Simulation summary

According to PBEsol, the LiMoC2 (11-20) surface (R-3m) (9.2 Å film) has an average DOS within approximately ±0.2 eV of the Fermi level of 0.381 states/eV per atom. At the LDA level, the theta-Al2Cu (101) surface (9.4 Å film) shows an average DOS within approximately ±0.2 eV of the Fermi level of 0.385 states/eV per atom. According to PBEsol, the VNbO4 (100) surface (I-4m2) (7.8 Å film) has an average DOS within approximately ±0.2 eV of the Fermi level of 0.475 states/eV per atom, a spin polarization around the Fermi energy of 92.24 % and a largest single-site spin moment (m_max) of 1.810 μ_B. At the LDA level, the (100) surface of Zr4PtZn (C2/m) (10.9 Å film) shows an average DOS within approximately ±0.2 eV of the Fermi level of 1.166 states/eV per atom. At the PBEsol level, the Ru2Cu3Al5 (110) surface (C2/m) (11.9 Å film) shows an average DOS within approximately ±0.2 eV of the Fermi level of 0.393 states/eV per atom. According to LDA, the CsCl-type CoSi (110) surface (11.7 Å film) has an average DOS within approximately ±0.2 eV of the Fermi level of 0.776 states/eV per atom, a spin polarization around the Fermi energy of -10.92 % and a largest single-site spin moment (m_max) of 0.400 μ_B. At the PBEsol level, the LaBi2 (110) surface (Cmce) (4.6 Å film) (remark: doubtful) shows an average DOS within approximately ±0.2 eV of the Fermi level of 0.269 states/eV per atom. At the AM05 level, the PbGe (110) surface (F-43m) (18.2 Å film) shows an average DOS within approximately ±0.2 eV of the Fermi level of 0.220 states/eV per atom. At the PBEsol level, the (001) surface of WGeSi (C2/m) (12.1 Å film) shows an average DOS within approximately ±0.2 eV of the Fermi level of 0.429 states/eV per atom. At the PBEsol level, the (010) surface of C54 TiGe2 (Fddd) (8.5 Å film) shows an average DOS within approximately ±0.2 eV of the Fermi level of 0.529 states/eV per atom. At the PBE level, TaTiS2Se2 (C2/m) shows an average DOS within approximately ±0.2 eV of the Fermi level of 0.411 states/eV per atom. According to PBEsol, IrCo5 (Cmmm) has an average DOS within approximately ±0.2 eV of the Fermi level of 1.438 states/eV per atom, a spin polarization around the Fermi energy of -29.15 % and a largest single-site spin moment (m_max) of 1.527 μ_B.